Computed values

crystal & space group & system & method & remark & result \\
\hline
RuOF4 adsorbed on Ru(0001) precovered with 7.9 CO per nm² & - & 1.02 nm² cell & rev-vdW-DF2 & - & shortest adsorbate-surface Ru-Ru bond length 2.45 Å; minimum adsorbate–surface F–Ru distance 2.12 Å; minimum adsorbate–surface O–Ru distance 2.00 Å; r$_{max}$(Ru–F), adsorbate-internal bonds 2.08 Å; adsorbate Ru–O bond length 2.11 Å \\
the reaction CO* → C* + O* on Ru/Si-terminated CsCl-type RuSi(110) precovered with 14.4 Si per nm² & - & 0.97 nm² cell & RPBE//rev-vdW-DF2 & not checked against measurements; an adsorbed state may be short-lived; the surface itself rearranges & energy change of the surface reaction, each species adsorbed on its own -1.71 eV \\
the gas-phase protolysis NiCp(NO) + HCl → NiCl(NO) + CpH & - & - & ωB97X-D3(BJ) & spin-contaminated & reaction entropy ΔS$_{r}$ (298 K, 1 bar) 36.0 J/(mol K); ZPE contribution to the enthalpy of reaction 7.2 kJ/mol \\
reaction Ni(tmeda)Cl2* → Ni(CH3N(CH2)CH2CH2N(CH3)CH3)Cl2* + H* on Al/Ni-terminated NiAl(110) precovered with 11.0 H per nm² & - & 1.64 nm² cell, tmeda: tetramethylethylenediamine & optB88-vdW//rev-vdW-DF2 & the same calculation in rev-vdW-DF2 missed its lab check on clean surfaces' barriers; any barrier to entering the layer is left out & transition-state energy relative to the gas-phase reactant -0.34 eV \\
8-formula-unit BaTiO$_{3}$ perovskite supercell with 2 Na substituted for Ba and 2 Ta for Ti & - & one quasi-random cell, stress-free, space group Cm, pseudocubic axes a ≤ b ≤ c, single domain at 0 K and fixed strain & r²SCAN+rVV10 with PBEsol's Born charges and ε∞ & this method missed its lab check; seems to include a switch that may be irreversible; the cell is polar, so this may be a frozen ferroelectric's response; its force constants are noisier than usual & induced dipole moment per unit volume at 1 MV/cm along the dielectrically softer sense of b 30.20 μC cm⁻²; b-axis energy storage density (ESD) at 1 MV/cm in the softer sense 7.06 J/cm³ \\
interstitial O in amorphous Ga-Zn oxide (Ga:Zn = 5:1) & - & at a site where it rests at charge 0 as a peroxide ion, with O bonded to Ga at 1.98 Å, Zn at 2.02 Å, and O bonded to Ga at 1.89 Å, Zn at 2.06 Å & hybrid DFT (HSE06) & a learned potential made the glass; not checked against measurements, and a related check on crystals missed; the RPA puts such levels lower in energy; one site in one model; includes a lasting rearrangement of the glass & (0/2-) CTL below the CBM 1.57 eV \\
a-InGaO (In:Ga = 3:1) & - & hydroxyl's O at interstitial H (charge +1) & LAK on r²SCAN geometries & such values missed their lab check; a learned potential made the glass; some sites aren't minima in HSE06; some sites include a lasting rearrangement of the glass & mean abs(C_Q) of ¹⁷O bonded to 1 In and 1 Ga (3 sites) 5.86 MHz \\
the reaction cyclo[C(CHC)CHCHCHCH]* → cyclo[C(CC)CHCHCHCH]* + H* on Al/Ru-terminated RuAl(110) & - & - & harmonic transition-state theory on RPBE//rev-vdW-DF2 & - & log10 k$_{fwd}$ (s⁻¹) at 200 °C 5.4; log10 k$_{fwd}$ (s⁻¹) at 300 °C 6.8; log10 k$_{fwd}$ (s⁻¹) at 400 °C 7.7; log10 of the reverse reaction rate per site in s⁻¹ at unit coverages and 300 °C 7.3 \\
Ir(111) with a quarter monolayer of O adsorbed at fcc hollows in a (2×2) pattern & - & C atom (bonded to O and Co; one of 2 alike) of intact adsorbed Co(CO)3(NO), coverage 0.98 per nm² & RPBE ΔSCF on r²SCAN+rVV10 geometries & not checked against measurements; partly dissociated, with a bond stretched by over 18%; at best metastable, as a reacted form is lower & C 1s CLS with the bare substrate's work function added, vs. gaseous Co(CO)$_{3}$(NO) (C site bonded to O and Co) -2.17 eV \\
monoclinic HfO2 & P21/c & Sr on Hf's site next to interstitial Li, net spin 1 μB at charge 0 and 0 μB at charge -1, in a metastable form at charge -1 & r²SCAN + one-dimensional multiphonon theory with HSE06 coupling & one charge is never the lowest (negative U); the host also self-traps holes; from an extrapolated curve; such values missed their lab check badly, and real capture can be far faster & direct nonradiative multiphonon hole capture cross section at T = 300 K, initial charge state -1 4.7e-16 cm² \\
reaction Co(EtCp)2* → Co(cyclo[C(CHCH3)CHCHCHCH])(EtCp)* + H* on Si-terminated CoSi2(111) precovered with 8.1 H per nm² & - & 1.49 nm² cell & rev-vdW-DF2 & this method missed its lab check on clean surfaces' barriers; the layer has a lower arrangement that the search missed; it binds differently on the clean surface & difference in gas-referenced transition-state energy between the covered and clean surfaces (covered − clean) 0.34 eV \\
amorphous In-Ga-Zn oxide (In:Ga:Zn = 2:3:1) & - & O atom (bonded to 2 In and 1 Ga; 2.62 Å from the defect) at interstitial H (charge -1; as H on metal; nearest metals Ga at 1.7 Å, In at 1.9 Å, Ga at 2.8 Å, Ga at 3.0 Å and Ga at 3.0 Å) & LAK on r²SCAN geometries & such values missed their lab check; a learned potential made the glass; usually not the lowest form at this charge & ¹⁷O C_Q 3.07 MHz \\
rutile (TiO$_{2}$) & - & technetium-on-titanium substitution, charge +1, spin 1, about C2 symmetry, nucleus: Ti with 6 O at 1.88 to 2.03 Å, 3.01 Å from the atom with the most spin, mean of 2 alike & r²SCAN on HSE06 geometries & - & Voronoi spin population of the atom 0.012 electrons \\
H$_{2}$PO$_{4}$⁻-mediated Si–O bond scission in the SiO$_{2}$ model cluster Si(OSiH$_{3}$)$_{2}$(OH)-OH in water & - & 3 further explicit waters, etchant at 1 mol/L, an alternative to the lowest path found, associative path & ωB97M-V/SMD//B3LYP-D4 & this method missed its lab check & ΔG‡ at 25 °C (maximum rise in G from the reactants or any prior minimum) 55.0 kJ/mol \\
Si solute at the Σ = 27 (115)[1$\bar{1}$0] symmetrical tilt boundary in face-centred cubic Cu & - & 1.0 solute atoms per nm² & DFT (r2SCAN) & this method missed its lab check; may depend on the cell's size & E$_{seg}$ at the most stable site (reference: most stable site in bulk Cu, negative = bound) -0.13 eV \\
polar orthorhombic (Pca21) Hf0.5Zr0.5O2 with La on 12.5% of the cation sites and compensating vacancies on 3.12% of the O sites & - & clamped to the polar phase's (001) plane at 0% biaxial strain, in its own lowest orientation, one quasi-random Hf14Zr14La4O62 cell & DFT (r2SCAN) & not checked against measurements & pseudocubic short-axis length 5.125 Å; second-longest pseudocubic lattice parameter 5.173 Å; longest edge of the pseudocubic cell 5.308 Å \\